Calculated properties

Crystal	Space group	Functional	Distance to the next valence band [eV]
Cl2Hg3O2	P21/c	DFT-r2SCAN	0.00
C4H8N2O5	Pnma	r2SCAN+rVV10	0.00
ErHPo	P-6m2	DFT-r2SCAN	0.11
yttrium(III) selenide (Y2Se3)	Fddd	r2SCAN+rVV10	0.00
LaO7TaY2	Cmcm	DFT-r2SCAN	0.12
O21P6RuTa2	P21/c	DFT-r2SCAN	0.00
BaS3Si	C2/c	r2SCAN+rVV10	0.00
C20H22N8Pd	P-1	r2SCAN+rVV10	0.39